DFT results

| crystal | system | method | remark | result |
|---|---|---|---|---|
| isolated neutral As–Xe atom pair | lowest electronic state found, relative to the separate atoms | scalar-relativistic MP2 | not checked against measurements | interaction energy at a separation of 2.4 Å 2.146 eV; interaction energy at a separation of 2.6 Å 1.603 eV; interaction energy at a separation of 2.8 Å 0.892 eV; interaction energy at a separation of 3 Å 0.478 eV; interaction energy at a separation of 3.25 Å 0.202 eV; interaction energy at a separation of 3.5 Å 0.071 eV |
| dissociative electron capture by gaseous PI3 to give PI2⁻ and atomic iodine | - | PBE0-D3(BJ)//ωB97X-D3(BJ) | not checked against measurements | thermochemical onset at 0 K -0.06 eV |
| Al(Me-amd) adsorbed on Co(0001) | Me-amd: N,N'-dimethylacetamidinate | rev-vdW-DF2 | this method missed its lab check | formation energy w.r.t. Al(s) + CH4(g) + NH3(g) + H2(g) 2.02 eV |
| glassy InGaZnO4 | O atom (bonded to 3 In and 1 Ga; 3.38 Å from the defect) at an O vacancy holding one H (charge -1; as H on metal; the missing O was bonded to 2 Ga and 1 Zn; nearest metals In at 2.0 Å, In at 2.1 Å, In at 2.4 Å, Ga at 2.8 Å and Ga at 3.5 Å) | r2SCAN meta-GGA | such values missed their lab check; a learned potential made the glass; it may ionize in a larger cell; metals trap two of the electrons, and in HSE06 such forms are almost never as stable as charge +1 | ¹⁷O NMR quadrupolar coupling parameter C_Q -2.39 MHz; quadrupolar asymmetry parameter η_Q 0.83 |